Task: estimate the PBEsol result for Ta substituting for Y in Y2CuGeBi (P63/mmc) (1 in 12).
Answer: density of states within about 0.4 eV of the Fermi level 0.360 states/eV per atom

Q: What does HSE06 give for Ge₅Si₃C₆ (P1)?
A: The density of states within about 0.4 eV of the Fermi level is 0.082 states/eV per atom.